Calculated properties

RbSbO$_{2}$ [No. 15], (001) facet, 4.7 Å thin film by HSE12s+SOC -> ionization energy 5.13 eV
Sc$_{4}$S$_{5}$Se [No. 12], (010) facet, 5.5 Å thin film by DFT-PBEsol -> calculated E$_{g}$ 0.60 eV
Pt$_{2}$SSe$_{3}$ [No. 6], 2D sheet, layer count 1 by r²SCAN+D3(BJ) -> cleavage energy E$_{cl}$ 0.43 J m⁻²
Rb$_{2}$VBr$_{6}$ [No. 225], neutral interstitial He, supercell of 36 atoms by DFT-PBEsol -> DOS within ~0.4 eV of E$_{F}$ 0.431 states/eV per atom, spin polarization near the Fermi level 97.02 %, total spin magnetic moment of the cell 4 μ_B, largest on-site spin moment 1.069 μ_B
ZrVO$_{4}$F [No. 12], neutral F monovacancy, supercell of 28 atoms by DFT (LDA) -> calculated widest gap in the density of states around E$_{F}$ 2.699 eV, calculated HOMO-LUMO energy gap ΔE$_{HL}$ 0.000 eV
Cd$_{7}$HgSe$_{7}$Te [No. 8], neutral Se monovacancy (site 7 of 7), supercell of 32 atoms by DFT-r2SCAN -> mean outward NN displacement Δr around the defect -0.253 Å, largest displacement of a host atom 0.830 Å
ilmenite-type CuVO$_{3}$ [No. 148], Cd at the vanadium position, on 1 of 8 sublattice sites by DFT-HSE06 -> calculated HOMO-LUMO energy gap ΔE$_{HL}$ 0.839 eV, total spin magnetic moment of the cell 3 μ_B, largest on-site spin moment 0.715 μ_B
MgZr3 [P4/mmm], neutral Zr vacancy (next to 4 Mg and 8 Zr), 36-atom cell by DFT-r2SCAN -> DOS within ~0.4 eV of E$_{F}$ 0.940 states/eV per atom
AsSe2 [C2/m], sheet, 1 layer by HSE12s -> ionization energy 5.41 eV
InAl$_{4}$AsSbP$_{3}$ [No. 8] by r²SCAN+D3(BJ) (remark: doubtful: it includes the strain energy of another functional's geometry) -> excess enthalpy over a mechanical mixture of Imm2 InAl$_{4}$AsSb$_{4}$ and Imm2 InAl$_{4}$AsP$_{4}$ 32.38 meV/atom
ScPdZn$_{4}$ [No. 216], neutral Sc monovacancy, 24 atoms per supercell, pure elements as reference by r²SCAN+SOC -> energy of formation 1.07 eV
Pd$_{6}$CuAs [No. 139], (100) facet, 6.1 Å thin film by DFT-HSE06 (remark: doubtful: it includes the strain energy of another functional's geometry) -> E$_{surf}$ 1.24 J m⁻²